Crystal & Symmetry & Case & Theory & Remark & ω$_{max}$(Γ) [cm⁻¹] \\
\hline
Ag$_2$Al$_2$SSe$_3$ & C2 & under uniaxial strain of +3.6% in the [100] direction & r²SCAN & without LO-TO splitting & 405 \\
NaIrTe$_2$ & P6$_3$/mmc & (0001)-plane biaxial strain: +1.5%, cell clamped out of plane & PBEsol & without LO-TO splitting & 177 \\
KRbH$_2$F$_4$ & I422 & - & HSE06 & without LO-TO splitting & 1381 \\
Ni$_4$TiGe$_3$ & Im-3m & - & r²SCAN & without LO-TO splitting & 267 \\
In4Al2PSb5 & P3m1 & - & r²SCAN & without LO-TO splitting & 408 \\
KIrS2 & R3m & - & r²SCAN & without LO-TO splitting & 348 \\
MgBe$_5$S$_2$Te$_4$ & P3m1 & under uniaxial strain of -3% in the [0001] direction & r²SCAN & without LO-TO splitting & 639 \\
TaNbMo$_2$ & P4/mmm & - & PBEsol & without LO-TO splitting & 262 \\
KLaTe2 & R3m & - & r²SCAN & without LO-TO splitting & 152 \\
Hf$_2$Ti$_2$GeSi & P4mm & - & r²SCAN & without LO-TO splitting & 355 \\
SrCuBr$_4$ & I4/mcm & - & r²SCAN & without LO-TO splitting & 211 \\
Al$_3$P$_2$Sb & I-4m2 & using the Al$_3$P$_2$As cell parameters & PET-OMat-S (machine-learned potential) & without LO-TO splitting & 446 \\